Calculated properties

Q: What does LAK on r²SCAN geometries give for an O atom (bonded to 1 In and 2 Ga at 1.84 to 2.09 Å) in InGaZnO4 in a low-density amorphous state at 4.75 g/cm³ (defect-free, quenched sample 7) (remark: such values missed their lab check; a learned potential made the glass)?
A: The ¹⁷O quadrupole coupling constant (C_Q) is 4.02 MHz.

Task: estimate the HSE06 on r²SCAN geometries result for an O atom (bonded to 1 In, 2 Ga and 1 Zn at 1.88 to 2.48 Å) in amorphous 2:1:1 indium-gallium-zinc oxide (defect-free, quenched sample 6) (remark: such values missed their lab check; a learned potential made the glass).
Answer: ¹⁷O quadrupole coupling constant (C_Q) 2.83 MHz

Q: What does LAK on r²SCAN geometries give for an O atom (bonded to 2 In, 1 Ga and 1 Zn; 3.89 Å from the defect) at interstitial H (charge +1; as a hydroxyl; nearest metals Zn at 2.5 Å, Zn at 2.6 Å, In at 2.7 Å, In at 3.0 Å and Zn at 3.3 Å) in amorphous 5:1:6 indium-gallium-zinc oxide (remark: such values missed their lab check; a learned potential made the glass; the sign means little, as η is near 1)?
A: The ¹⁷O quadrupole coupling constant (C_Q) is -2.85 MHz.

Task: estimate the DFT (r2SCAN) result for an O atom (bonded to 3 In and 1 Ga; 3.41 Å from the defect) at interstitial H (charge -1; as H on metal; nearest metals In at 1.8 Å, In at 2.0 Å, In at 2.4 Å, In at 3.2 Å and In at 3.6 Å) in amorphous 4:1:1 indium-gallium-zinc oxide (remark: such values missed their lab check; a learned potential made the glass; the structure isn't a minimum in HSE06; usually not the lowest form at this charge; includes a lasting rearrangement of the glass).
Answer: ¹⁷O quadrupole coupling constant (C_Q) 1.89 MHz and electric-field-gradient (EFG) asymmetry η 0.80

Q: What does r²SCAN with semicore states give for an O atom (bonded to 3 In and 2 Zn at 1.98 to 2.57 Å) in amorphous InZnO_x (In/Zn = 1/1) (defect-free, quenched sample 3) (remark: such values missed their lab check; a learned potential made the glass)?
A: The ¹⁷O quadrupole coupling constant (C_Q) is -3.10 MHz.

Q: What does HSE06 on r²SCAN geometries give for an O atom (neighbours In at 2.04 Å (which has 5 O), In at 2.14 Å (5 O), In at 2.18 Å (5 O), In at 2.19 Å (6 O); 3.24 Å from the defect) at an O vacancy holding one H (charge +1; as H on metal; the missing O was bonded to 3 In; nearest metals In at 2.0 Å, In at 2.2 Å, In at 2.5 Å, In at 3.2 Å and In at 3.7 Å) in amorphous In2O3 (remark: such values missed their lab check; a learned potential made the glass; the sign means little, as η is near 1)?
A: The ¹⁷O quadrupole coupling constant (C_Q) is -1.72 MHz and the electric-field-gradient (EFG) asymmetry η is 0.93.

Task: estimate the DFT (r2SCAN) result for an O atom (bonded to 3 Ga; 3.90 Å from the defect) at interstitial H (charge -1; as a hydroxyl; nearest metals Ga at 2.4 Å, Ga at 2.6 Å, Ga at 2.7 Å, Ga at 2.8 Å and Ga at 2.9 Å) in amorphous Ga2O3 (remark: such values missed their lab check; a learned potential made the glass; metals trap two of the electrons, and in HSE06 such forms are almost never as stable as charge +1; includes a lasting rearrangement of the glass).
Answer: ¹⁷O quadrupole coupling constant (C_Q) 5.05 MHz and electric-field-gradient (EFG) asymmetry η 0.47

Task: estimate the LAK on r²SCAN geometries result for an O atom (bonded to 3 In and 1 Ga; 2.83 Å from the defect) at interstitial H (charge -1; as a hydroxyl; nearest metals In at 2.6 Å, Ga at 2.7 Å, In at 2.7 Å, In at 3.1 Å and Zn at 3.2 Å) in amorphous In-Ga-Zn oxide (In:Ga:Zn = 10:1:1) (remark: such values missed their lab check; a learned potential made the glass; metals trap two of the electrons, and in HSE06 such forms are almost never as stable as charge +1; includes a lasting rearrangement of the glass).
Answer: ¹⁷O quadrupole coupling constant (C_Q) -2.28 MHz

Task: estimate the LAK on r²SCAN geometries result for an O atom (bonded to 1 In, 1 Ga and 1 Zn; 3.90 Å from the defect) at interstitial H (charge -1; as a hydroxyl; nearest metals Zn at 2.5 Å, Ga at 2.5 Å, Ga at 2.6 Å, Ga at 2.8 Å and Ga at 3.2 Å) in amorphous 2:3:1 indium-gallium-zinc oxide (remark: such values missed their lab check; a learned potential made the glass; metals trap two of the electrons, and in HSE06 such forms are almost never as stable as charge +1).
Answer: ¹⁷O quadrupole coupling constant (C_Q) -5.01 MHz